Simulation summary

Task: estimate the vdW-DF3-opt1 result for tetragonal CMgZn in P4₂22.
Answer: harmonic average of the effective mass of holes over crystal directions 0.152 m_e and relative energy vs. F4̄3m ordering 94.87 meV atom⁻¹